Compound & Space group & System & Method & Remark & Result \\
\hline
bixbyite indium oxide & - & (Ti_In–O_i) defect complex, charge 0, spin 1/2, on the In site with 6 O at a mean 2.19 Å, about C1 symmetry, nucleus: Ti with 7 O at 1.85 to 2.23 Å, part of the defect, 1.85 Å from the atom with the most spin & r2SCAN on HSE06 geometries & this charge is never the stable one & net spin on the atom (in its Voronoi cell) -0.043 electrons \\
a-Al2O3 with an OH site density of 7.2 sites/nm² & - & reaction Mo(C6H6)2 → Mo(C6H6)* + C6H6 at a full inhibitor layer of acetylacetone (enol) (bound by Hacac + OH* → C5H7O2* + H2O; 3.6 per nm²), less one molecule per cell,, 10 Pa gas pressure, 1.11 nm² cell & transition-state theory on r2SCAN+rVV10 & not checked against measurements; a lower path may exist; a structure isn't fully relaxed; from a constrained structure, not a true saddle; one patch of a glass that a learned potential made; the constraint may raise the top; the slab has a lower form; the true top may be higher; with estimated vibrations & log10 of the net rate per site in s⁻¹, ignoring competing reactions (150 °C) -21.4; log10 of the net rate per site in s⁻¹, ignoring competing reactions (250 °C) -17.0; log10 of the net rate per site in s⁻¹, ignoring competing reactions (350 °C) -14.1 \\
BaLiGe2 & Pnma & after r2SCAN structural relaxation, unit cell with b < a < c & r2SCAN+SOC & - & ballistic conductance per area (across the (001) plane) 0.0595 ×10¹⁵ S/m²; ballistic conductance per area (across the (100) plane) 0.271 ×10¹⁵ S/m²; ballistic conductance per area (across the (010) plane) 0.231 ×10¹⁵ S/m²; ballistic conductance per area (across the (110) plane) 0.227 ×10¹⁵ S/m²; ballistic conductance per area (across the (101) plane) 0.231 ×10¹⁵ S/m²; ballistic conductance per area (across the (011) plane) 0.216 ×10¹⁵ S/m² \\
the reaction NH3* → NH2* + H* on Mo(110) precovered with 3.6 Br per nm² & - & 1.12 nm² cell & rev-vdW-DF2 & not checked against measurements & reaction energy (each species adsorbed separately) -0.79 eV \\
aqueous equilibrium [AsO2(OH)2]⁻ + C2H2O4 ⇌ [As(C2O4)(OH)4]⁻ & - & ligand, in any protonation state: oxalate & PBE0-D3(BJ)/SMD//B3LYP-D4 with 12 explicit outer waters & not checked against measurements, and ωB97M-V/SMD's mean absolute error on binding constants is 1.8 log units & log10 of the equilibrium constant at 25 °C -2.2 \\
Ta2AlC & P63/mmc & Ru migration by the vacancy mechanism, on Al's site, paired with a vacancy of Al & PBEsol on r2SCAN geometries & not checked against measurements; activation energies built on it missed their lab check & migration barrier (within the (001) plane) 0.95 eV; top of the highest hop in which the guest moves (above the lowest guest-vacancy pair) 0.95 eV \\
slab model of the monoclinic ZrO2 (110) surface (P21/c, free-standing, 8 cation layers) & - & 1 O replaced by 2 F apiece on each surface per 39 Å² cell & r2SCAN+rVV10 & not checked against measurements & surface stress along the cell's 5.29 Å edge (positive if tensile) -0.83 N/m; surface stress perpendicular to the cell's 5.29 Å edge (positive if tensile) 0.83 N/m; magnitude of the shear surface stress along the cell's 5.29 Å edge 0.32 N/m \\
tantalum disilicide (TaSi2) & P6222 & randomly distributed O interstitials, 12.2 for every 100 atomic sites of the perfect crystal & DFT-PBEsol & the interstitials may not be on their most stable site & density of states at the Fermi level 0.31 states/(eV atom) \\
ZB AlN containing 4.17% calcium and 4.17% silicon (cation basis) & - & zero stress, one Al44Ca2Si2N48 special quasirandom structure (SQS) & r2SCAN+rVV10 & - & effective coordination number of Al 4.0; mean bond length of Al 1.893 Å; effective coordination number of Si 4.0; mean bond length of Si 1.777 Å; effective coordination number of Ca 4.0; mean bond length of Ca 2.199 Å \\
Rh(111): NHNH* → 2 NH* & - & - & harmonic transition-state theory on optB88-vdW//rev-vdW-DF2 & the same calculation in rev-vdW-DF2 missed its lab check on barriers & log10 of the forward rate constant in s⁻¹ (200 °C) 5.0; log10 of the forward rate constant in s⁻¹ (300 °C) 6.4; log10 of the forward rate constant in s⁻¹ (400 °C) 7.4; log10 of the backward rate constant in s⁻¹ (300 °C, per site at unit coverages) -8.5; log10 of the reaction probability per collision from the gas (300 °C) 0.0 \\
disilicon dinitride oxide (Si2N2O) & Cmc21 & N_O, charge +1, spin 1, about Cs symmetry, nucleus: Si with 1 O at 1.62 Å and 3 N at 1.71 to 1.74 Å, 4.17 Å from the atom with the most spin, mean of 2 alike & DD-PBE0 on HSE06 geometries & HSE06, which gave the structure, may spread the hole too far & net spin on the atom (in its Voronoi cell) 0.003 electrons \\
amorphous mixed oxide of indium, gallium and zinc in the atomic proportions 10:1:1 & - & O atom (bonded to 4 In at 2.16 to 2.19 Å), defect-free, melt-quenched sample 1 & DFT-r2SCAN & such values missed their lab check; a learned potential made the glass & quadrupole coupling C_Q of ¹⁷O -1.45 MHz; field-gradient asymmetry η 0.81 \\
aluminum (Al) & Fm-3m & Fe solute–vacancy exchange jump into a neighboring Al site, jump distance 2.83 Å, fractional displacement (0, 0.5, 0.5) & RPBE + a wind-force scattering model & the same calculation in r2SCAN missed its lab check; the functionals differ widely & electron-wind coefficient K, the wind's effective charge times the resistivity (negative if pushed along the electron flow) (current along the jump) -631 μΩ cm \\
Ru(0001) with 1 ML of H in fcc sites & - & N atom (bonded to H, C and N) of intact adsorbed 1,2,4-triazole, at a coverage of 0.99/nm² & r2SCAN on r2SCAN+rVV10 geometries & - & Bader charge of N (ground state) -0.89 e; Bader charge of N (with the core hole, counting its charge) -0.98 e; adsorbate's gain of Bader electrons with the core hole (which overstates the charge transfer) 0.61 \\
a free-standing (10-10) film of 6 cation layers cut from wurtzite (P63mc) ZnO & - & 2×1 cell, with 3 HF taken up on each face per 34 Å² cell & PBEsol on r2SCAN+rVV10 geometries & not checked against measurements; sensitive to the arrangement of H & magnitude of the difference between its faces' vacuum levels 0.02 eV \\
zinc-blende InP & F-43m & interstitial H, charge +1, no free-carrier scattering, 1e20 defects/cm³ & HSE06 (partly with r2SCAN force constants) + T-matrix and Boltzmann transport & the same calculation in r2SCAN missed its lab check on dopants that give free carriers; the defect's scattering is probably a little low; rough, as an atom is too loosely held to be harmonic & mean phonon-defect scattering rate from the force-constant change alone (0.5 THz) 0.18 ns⁻¹; mean phonon-defect scattering rate from the force-constant change alone (1 THz) 7.9 ns⁻¹; mean phonon-defect scattering rate from the force-constant change alone (1.5 THz) 96 ns⁻¹; mean phonon-defect scattering rate from the force-constant change alone (2 THz) 45 ns⁻¹; mean phonon-defect scattering rate from the force-constant change alone (3 THz) 37 ns⁻¹ \\